Computed values

CdZn2O3 in #9; B3LYP; computed direct band gap: 2.01 eV; computed fundamental gap including spin–orbit effects: 2.01 eV; ρ_calc: 5.92 g cm⁻³; energy relative to competing phases: 26 meV/atom
(111)-oriented Na2In2GeS6 surface in #9; r2SCAN+rVV10; surface energy per unit area: 0.48 J/m²